Computed values

With r²SCAN, we obtain for Mo substituting for Fe (site 1 of 4) in ScTi3Fe8 (space group R3m) (1 in 24) (remark: doubtful) a substitution energy of 1.1 eV.
Calculations on Si_C (next to 3 Ta and 3 Zr) in Zr2Ta2WC5 (space group No. 12) (substituted fraction x = 1/15) with HSE06 yield a substitution energy of 3.5 eV.
Calculations on Y_Sc in LaScP (space group No. 139) (substituted fraction x = 1/10) with PET-OMAD-S (machine-learned potential) yield a substitution energy of 0.4 eV.
With r2SCAN+rVV10, we obtain for Ag substituting for Pd in PdAl (space group P213) (1 in 16) (remark: doubtful) a substitution energy of 1.4 eV.
With SevenNet-0+D3(BJ) (machine-learned potential), we obtain for O_Br in rock-salt rubidium bromide (substituted fraction x = 1/16) a substitution energy of 2.7 eV.
With PBEsol, we obtain for Sr substituting for La in La3Pt2CuIn3 (space group P31m) (1 in 9) a substitution energy of 0.7 eV.
Calculations on Na_Zr (site 1 of 4) in Zr5Te6 (space group No. 164) (substituted fraction x = 1/15) with r2SCAN+SOC yield a substitution energy of 1.0 eV.
With PET-MAD-S 1.6 (machine-learned potential), we obtain for Al_Si in ordered Si0.5Ge0.5 (space group No. 59) (substituted fraction x = 1/16) a substitution energy of 0.3 eV.
Calculations on Al substituting for Ni in Pd6NiCu (space group P4/mmm) (1 in 4) with PET-OMat-S (machine-learned potential) yield a substitution energy of -2.5 eV.
Calculations on Se_S in Pb2SnSTe2 (space group No. 164) (substituted fraction x = 1/4) with AM05 (remark: doubtful: it includes the strain energy of another functional's geometry) yield a substitution energy of -0.1 eV.
With MACE-MPA-0 (machine-learned potential), we obtain for I_Se (site 5 of 5) in ZrPt3Se5Te3 (space group No. 156) (substituted fraction x = 1/15) (remark: doubtful: it includes the strain energy of another functional's geometry) a substitution energy of 0.2 eV.
Calculations on Cu_Mg in Rb2MgZn2Se4 (space group No. 12) (substituted fraction x = 1/4) with r²SCAN yield a substitution energy of 3.0 eV.
With PET-OMAD-S (machine-learned potential), we obtain for Ag substituting for Mg in BaMgCu2 (space group R-3m) (1 in 8) a substitution energy of -0.1 eV.
Calculations on Ta_Ca in CaPd2Sb (space group No. 62) (substituted fraction x = 1/8) with LDA (remark: doubtful: it includes the strain energy of another functional's geometry) yield a substitution energy of 3.0 eV.
Calculations on As_S (next to 3 Cr and 1 In) in breathing pyrochlore CuInCr4S8 (substituted fraction x = 1/16) with LDA (remark: doubtful: it includes the strain energy of another functional's geometry) yield a substitution energy of 1.9 eV.
With HSE06, we obtain for Pb_In in InGa4BAs6 (space group No. 115) (substituted fraction x = 1/4) a substitution energy of 1.8 eV.
Calculations on Si_Ga in Hf3Co3Ga (space group No. 63) (substituted fraction x = 1/6) with r²SCAN yield a substitution energy of -0.5 eV.
With r2SCAN+rVV10, we obtain for Cu substituting for Ni in Ni3Si (space group Pm-3m) (1 in 24) (remark: doubtful: it includes the strain energy of another functional's geometry) a substitution energy of 0.4 eV.
With r²SCAN, we obtain for Br_O in BaCu2O2 (space group No. 141) (substituted fraction x = 1/12) a substitution energy of 3.0 eV.
With TM, we obtain for Br_Se in V2Se (space group No. 129) (substituted fraction x = 1/8) (remark: doubtful: it includes the strain energy of another functional's geometry) a substitution energy of 0.9 eV.
With HSE06, we obtain for In_Mg in CaMgCu (space group No. 57) (substituted fraction x = 1/8) (remark: doubtful: it includes the strain energy of another functional's geometry) a substitution energy of -0.6 eV.
With PBEsol, we obtain for Co_Fe in Nb2V3Fe (space group No. 166) (substituted fraction x = 1/4) a substitution energy of 0.2 eV.
With HSE06, we obtain for Pb_Ti in AlB2-type titanium diboride (space group No. 191) (substituted fraction x = 1/8) a substitution energy of 10.5 eV.
With BEEF-vdW, we obtain for Mg_Ag in Pt3Ag (space group No. 139) (substituted fraction x = 1/8) a substitution energy of -2.3 eV.
Calculations on Sn substituting for Ta in Ta2O5 (space group Cmmm) (1 in 8) with revTPSS (remark: doubtful: it includes the strain energy of another functional's geometry) yield a substitution energy of 5.6 eV.
With vdW-DF3-opt1, we obtain for Zn substituting for Cu in CaLaCuSe2Te (space group Cmcm) (1 in 6) a substitution energy of 0.5 eV.
With LDA, we obtain for Cu_Fe (next to 6 Ga and 3 U) in U3Fe2PtGa3 (space group No. 143) (substituted fraction x = 1/6) (remark: doubtful) a substitution energy of 0.6 eV.
Calculations on As_Si in A15 Nb3Si (substituted fraction x = 1/8) with r2SCAN+SOC yield a substitution energy of -0.1 eV.
With PET-OMat-S (machine-learned potential), we obtain for Au_Cu (site 4 of 5) in CoCu7 (space group No. 10) (substituted fraction x = 1/28) a substitution energy of 0.0 eV.
With r2SCAN+D3(BJ), we obtain for Br_Se (next to 2 Bi and 1 Sb) in BiSbSe2Te (space group No. 2) (substituted fraction x = 1/12) a substitution energy of 0.0 eV.
Calculations on Sc_Hf in HfCoSi (space group No. 62) (substituted fraction x = 1/8) with r2SCAN+SOC (remark: doubtful: it includes the strain energy of another functional's geometry) yield a substitution energy of 0.1 eV.
With r2SCAN+SOC, we obtain for Pd_Rh (site 1 of 3) in Zr3MoRh2 (space group No. 164) (substituted fraction x = 1/12) a substitution energy of 0.6 eV.